When Sb on Ga's site in zinc-blende GaP in F-43m (charge -1, spin 1/2, about C3v symmetry, nucleus: P with 3 Ga at 2.33 to 2.34 Å, 2.99 Å from the atom with the most spin) is calculated with HSE06 (remark: the isotropic part lacks core polarization), the isotropic hfcc a(³¹P) is 595 MHz and the b(³¹P) (A∥ = a + 2b) is 29.1 MHz.
When the reaction Sc(MeCp)2* + H* → Sc(MeCp)* + MeCpH* on Sc/Si-terminated ScSi(010) (axes c < a < b) (MeCpH: 1-methylcyclopentadiene) is calculated with harmonic transition-state theory on RPBE//rev-vdW-DF2 (remark: the saddle is only one stage's, and another may be higher; DFT didn't follow the whole path), the log10(k$_f$/s⁻¹) at 200 °C, per site at unit coverages is -10.6, the log10(k$_f$/s⁻¹) at 300 °C, per site at unit coverages is -6.4, the log10(k$_f$/s⁻¹) at 400 °C, per site at unit coverages is -3.4 and the log10 of the backward rate constant in site⁻¹ s⁻¹ at 300 °C and unit coverages is 9.9.
We ran PBEsol on rescaled r²SCAN geometries on brittle cleavage along a (001) sheet of W solutes occupying Mo lattice sites in MoSi$_2$ in I4/mmm (C11b-type structure, W coverage 2.44 nm⁻² (1 per 4 in-plane primitive cells), neutral supercell, cut across a 1.33 Å interplanar gap, both faces Si-terminated) (remark: not checked against measurements) and found that its change in rigid work of separation per W atom relative to the pure crystal is 0.10 eV, its maximum traction under rigid separation (estimated at the r2SCAN peak-traction opening) is 36.1 GPa and its relative change in peak traction compared with the pure crystal, estimated at the r2SCAN peak opening is 0.7 %.
When Ru on Cd's site in zinc-blende CdTe in F-43m (net spin 4 μB at charge 0 and 3 μB at charge -1) is calculated with DD-r²SCAN (remark: such values missed their lab check), the emission FWHM at 0 K for electron capture in charge state 0 is 0.11 eV and the luminescence band width at 0 K for capture of a hole by the defect with charge -1 is 0.10 eV.
We ran PBE0-D3(BJ)//ωB97X-D3(BJ) on the gas-phase abstraction Pt(CH3)3Cp + CH3 → Pt(CH2)(CH3)2Cp + CH4 (remark: the same calculation in ωB97M-V missed its lab check on activation energies) and found that its H(TS) − H(separated reactants) at 298 K on the doublet (S = 1/2) surface is 30.5 kJ/mol.
We ran HISS on an iron dopant on a silicon site (FeSi) in 4H-SiC in P6$_3$mc (at the h site of Si, total magnetic moment 4 μ_B for q = 0 and 5 μ_B for q = -1) (remark: this method missed its lab check) and found that its acceptor ionization energy (0/-1) is 1.00 eV and its E$_c$ − ε(0/-1) is 2.68 eV.
We ran r²SCAN-D4//ωB97X-D3(BJ) on the gas-phase dissociative electron attachment e⁻ + SbCl3(py) → SbCl2(py) + Cl⁻ (py: pyridine) (remark: not checked against measurements) and found that its thermochemical threshold at 0 K is -0.08 eV.
We ran HSE06 on r²SCAN geometries on ZnO (P63mc) with Ge on 6.25% of the Zn sites (2.6×10²¹ cm⁻³) (periodic array of neutral dopants, at the undoped r2SCAN lattice, site symmetry m, no spin-orbit coupling) (remark: not checked against measurements; one dopant per cell can't show mixed charge states) and found that its host-band free-carrier density normalised to the dopant density is 0.00.
We ran r²SCAN on a Ga atom (bonded to 5 O; 2.81 Å from the defect) at an O vacancy (charge +2; the missing O was bonded to 1 In and 2 Ga; nearest metals Ga at 2.6 Å, In at 2.6 Å, Ga at 2.8 Å, Ga at 3.0 Å and Ga at 3.2 Å) in amorphous In-Ga-Zn oxide (In:Ga:Zn = 1:4:1) (remark: such values missed their lab check; a learned potential made the glass) and found that its ⁷¹Ga QCC (C_Q) is -16.7 MHz and its η (EFG) is 0.70.
We ran r²SCAN+rVV10 on the reaction O-H* + TiCl4 → O-TiCl3* + HCl (first ligand exchange) on hydroxylated monoclinic ZrO2(-111), with 2.3 terminal OH, 2.3 bridging OH and 2.3 H2O per nm² (1.33 nm² cell) and found that its computed initial band gap E$_g$ of the thin slab with its surface states is 4.48 eV.
We ran optB88-vdW on rev-vdW-DF2 geometries on an ordered monolayer of the phosphonic acid C12H27O3P (R-PO(OH)2 → RPO3H* + H*, R = dodecyl, H* on a surface anion) on pristine α-Al$_2$O$_3$(1$\bar{1}$02) (remark: this kind of calculation missed its lab check; at one density or more, protons moved, so the layer isn't quite the equation's product) and found that its packing density with the lower energy per molecule (2.74 vs. 4.11) is 4.11 molecules/nm².
We ran PBEsol on monoclinic (P21/c) Hf0.5Zr0.5O2 with Sc on 12.5% of the cation sites and W on 6.25% of the cation sites (stress-free, one quasi-random Hf13Zr13Sc4W2O64 cell) (remark: not checked against measurements) and found that its computed band gap (counting any defect levels) is 2.38 eV.
We ran r²SCAN on an O atom (bonded to 2 In and 1 Zn at 1.88 to 2.13 Å) in amorphous In-Zn oxide (In:Zn = 2:1) (defect-free, quenched sample 6) (remark: such values missed their lab check; a learned potential made the glass) and found that its C_Q(¹⁷O) is 5.71 MHz and its η (EFG) is 0.60.
When an O atom (bonded to 1 In, 1 Ga and 1 Zn; 3.12 Å from the defect) at an O vacancy holding one H (charge -1; as H on metal; the missing O was bonded to 2 In and 1 Ga; nearest metals Zn at 1.6 Å, Ga at 1.7 Å, In at 2.3 Å, In at 2.5 Å and In at 3.7 Å) in amorphous indium gallium zinc oxide with an atomic ratio of In:Ga:Zn = 1:2:1 is calculated with r²SCAN (remark: such values missed their lab check; a learned potential made the glass; metals trap two of the electrons, and in HSE06 such forms are almost never as stable as charge +1), the C_Q(¹⁷O) is 5.45 MHz and the η (EFG) is 0.10.
We ran harmonic transition-state theory on optB88-vdW//rev-vdW-DF2 on the reaction Rh(EtCp)(chd)* → Rh(cyclo[C(CHCH3)CHCHCHCH])(chd)* + H* on Rh(100) (chd: 1,3-cyclohexadiene) (remark: the same calculation in rev-vdW-DF2 missed its lab check on barriers; a bond is so stretched that an adsorbate may be little more than its pieces; an adsorbate's ring lies on the surface, and has nearly left its metal) and found that its log10 of the backward rate constant in site⁻¹ s⁻¹ at 300 °C and unit coverages is -16.3.
We ran HSE06 on the near-interfacial P_Si defect with H incorporated in Si$_2$N$_2$O-on-Si(001) (located in Si, interface 1 at a distance of 3.5 Å) (remark: one site in one model) and found that its total spin magnetization in charge state +2 is 0.00 μB.
When an In atom (bonded to 4 O and 2 H; to 6 O without the defect; 1.86 Å from the defect) at an O vacancy holding two H (charge 0; as two H on metals; the missing O was bonded to 3 In and 1 Zn; nearest metals Zn at 1.9 Å, In at 2.1 Å, In at 2.2 Å, In at 2.8 Å and In at 3.0 Å) in a-In-Zn-O (cation ratio In:Zn = 1:1) is calculated with r²SCAN (remark: not checked against measurements; a learned potential made the glass; with the core hole its sign may differ), the initial-state indium 1s core-electron binding energy minus its mean value in the film without defects is 0.54 eV and the initial-state In 1s core-level shift (CLS) from the same atom's binding energy in the pristine structure is 0.43 eV.
We ran r²SCAN-D4/SMD//B3LYP-D4 on the aqueous cleavage of the Si-As bond of SiF3-AsH2 (a cluster model of arsenic-doped silicon) by F⁻ (3 added explicit waters, c(etchant) = 1 mol/L, along the associative path) (remark: this method missed its lab check) and found that its Gibbs free energy of activation ΔG‡ at 25 °C for the greatest climb from the reactants or any previously reached minimum is 41.1 kJ/mol and its log10(k$_{Eyring}$/s⁻¹) per bond at 25 °C with 1 mol/L etchant is 5.6.
We ran PBEsol ΔSCF on r²SCAN+rVV10 geometries on a Cl atom (in Cl3Ta; bonded to Ta, and to Si of the surface) of reacted TaCl5 (split into Cl3Ta (on Co and Si), Cl (on Si) and Cl (on Co and Si)) on bare CoSi2(111), ending in a Si-Co-Si trilayer (coverage 0.91 per nm²) (remark: not checked against measurements; other products may be lower) and found that its ΔE$_B$(Cl 2p3/2) + Φ(adsorbate-free surface), relative to the average over 5 Cl bonded to Ta in gaseous TaCl$_5$ is -2.08 eV.
When a cadmium dopant on an aluminum site (CdAl) in AuAl$_2$ in Fm$\bar{3}$m (chemical-potential range limited by precipitation of the pure elements or by vacancies forming spontaneously, without other compounds as competing phases) is calculated with r²SCAN (remark: not checked against measurements), the heat of solution of bulk cadmium at the Au-rich limit is 0.12 eV and the heat of solution of bulk cadmium at the Al-rich limit is 0.85 eV.
We ran HSE06 on Co on Ga's site in zinc-blende GaAs in F-43m (charge -1, spin 3/2, about Td symmetry, nucleus: As with 4 Ga at 2.45 to 2.46 Å, 6.18 Å from the atom with the most spin, mean of 12 alike) (remark: the isotropic part lacks core polarization; in a test radical the isotropic part was over 25% off the all-electron value) and found that its ⁷⁵As hyperfine principal component A$_1$ (ordered by increasing magnitude) is 5.56 MHz, its intermediate-magnitude principal value of the ⁷⁵As hyperfine tensor is 5.69 MHz and its principal HFCC A(⁷⁵As), greatest in magnitude is 8.18 MHz.
When the aqueous oxidation of the Si-Si bond of SiH(SiH3)2-SiH3 (a cluster model of silicon) by H2O2 (2 further explicit waters, etchant at 1 mol/L, an alternative to the lowest path found, one-step oxidation) is calculated with ωB97M-V/C-PCM//B3LYP-D4 (remark: this method missed its lab check), the Gibbs free energy of activation ΔG‡ at 25 °C for the greatest climb from the reactants or any previously reached minimum is 143.5 kJ/mol.
We ran r²SCAN on r²SCAN+rVV10 geometries on a surface Ga atom (bonded to 3 O, and to F of the adsorbate; 0.2 Å below the adsorbate-free surface's top heavy atom; one of 2 alike) beside reacted MoF6 (split into F4Mo (on Ga and O) and 2 × F (on Ga)) on bare (010) β-Ga$_2$O$_3$ (surface coverage 0.73 nm⁻²) (remark: the surface is metastable, as it has a lower form; other products may be lower) and found that its initial-state Bader charge of Ga (no core hole) is 1.92 e, its Bader charge of Ga with the core hole (hole charge included) is 2.32 e and its peak-to-peak variation of the initial-state gallium 2p3/2 shift among like atoms is 0.14 eV.
When a C atom (bonded to O and 2 C) of intact adsorbed hexafluoroacetylacetone (enol) on ($\bar{1}$11) face of monoclinic-phase HfO$_2$ hydroxylated to 2.3 terminal and 2.3 bridging OH nm⁻² with 2.3 coadsorbed H$_2$O nm⁻² (surface coverage 0.76 nm⁻²) is calculated with HSE06 ΔSCF on r²SCAN+rVV10 geometries (remark: not checked against measurements; at best metastable, as a reacted form is lower; a bond of the surface opens), the chemical shift in C 1s binding energy against C bonded to O and 2 C in gaseous 1,1,1,5,5,5-hexafluoro-2,4-pentanedione (bonds of 1.23, 1.43 and 1.54 Å to heavy atoms) is -2.57 eV.
We ran LAK with a full core hole on r²SCAN geometries on an O atom (neighbours Ga at 1.85 Å (which has 4 O), Ga at 1.88 Å (4 O), Ga at 1.91 Å (4 O)) in a-Ga-Zn-O (cation ratio Ga:Zn = 1:1) (defect-free, melt-quenched sample 7, broadened by 1 eV, energy scale aligned to the experimental peak of ZnO) (remark: not checked against measurements; a learned potential made the glass) and found that its cross section at the 1st of 3 maxima in the O K-edge NEXAFS spectrum is 1.31 Mb, its O K-edge XAS peak cross-section (peak 2 of 3) is 1.24 Mb and its O K-edge absorption cross section at the 3rd of 3 peaks is 0.35 Mb.
We ran rev-vdW-DF2 on SiH3(NMe2) adsorbed on TiN(111), with a full layer of F in the places of the next N (coverage 1.08 × 10¹⁴ cm⁻², molecular state) (remark: not checked against measurements; an idealized termination) and found that its E$_{ads}$ (negative for stable adsorption) is -0.37 eV.
We ran RPBE + harmonic transition-state theory on rescaled rev-vdW-DF2 geometries and vibrations on inward migration of O at Si-terminated C49-TiSi$_2$(021) (axes a < c < b, the most weakly bound atom of an adsorbed layer of 4.9 O atoms/nm² (4 per cell), with the others left on the surface, from its most stable site on the surface to that up to 2.37 Å deep) (remark: not checked against measurements; the real surface would probably be partly covered by its own adatoms) and found that its decadic logarithm of the 200 °C rate coefficient in s⁻¹ is -9.8, its decadic logarithm of the 300 °C rate coefficient in s⁻¹ is -5.8 and its decadic logarithm of the 400 °C rate coefficient in s⁻¹ is -3.0.
We ran r²SCAN on r²SCAN+rVV10 geometries on an N atom (in N2, which has no bond to the surface; bonded to N; one of 2 alike) of reacted N2O (split into N2 (with no bond to the surface) and O (on Al)) on bare Al(111) (coverage 0.91 per nm²) (remark: other products may be lower; a charge-transfer final state, so the main line may lie higher) and found that its Bader charge of N with the core hole (hole charge included) is -0.70 e and its increase in the adsorbate's Bader electron population with the core hole (an overestimate of the charge transfer) is 0.95.
When sodium diffusion via vacancies in RuSi in Pm$\bar{3}$m (substituting for Ru, as a complex with a vacant Ru site) is calculated with r²SCAN, the Q$_{Bader}$(Na), lowest-energy state is 0.75 e, the local magnetic moment on Na in the most stable configuration is 0 μB, the relaxation volume Ω$_{rel}$ of the lowest-energy state is -0.3 Å3, the nearest sodium-silicon separation in the lowest-energy state is 2.59 Å and the nearest sodium-ruthenium separation in the lowest-energy state is 2.91 Å.
When Tc on Ti's site in rutile TiO2 in P42/mnm (charge +2, spin 1/2, about C2 symmetry, nucleus: Tc with 6 O at 1.74 to 2.12 Å, part of the defect and with the most spin) is calculated with HSE06 (remark: not checked against measurements), the quadrupole coupling constant C$_Q$ of ⁹⁹Tc is -63.5 MHz and the quadrupole asymmetry parameter is 0.20.
When the gas-phase dissociative ionization e⁻ + BMe2(StBu) → BMe2 + StBu⁺ (rearranged) + 2 e⁻ is calculated with CCSD(T)//ωB97X-D3(BJ) (remark: not checked against measurements), the thermochemical threshold at 0 K is 10.99 eV.
We ran HSE06 on r²SCAN+rVV10 geometries on layered hexagonal ZnO alloyed with Cd (25% of the cation sublattice), flat layers imposed (0% biaxial strain relative to the wurtzite phase's (0001) plane, one Zn$_{36}$Cd$_{12}$O$_{48}$ SQS cell) (remark: not checked against measurements) and found that its top of the valence band relative to that in the wurtzite film after aligning at the anion sites is 0.02 eV and its anion-aligned CBM shift from the wurtzite film is 0.36 eV.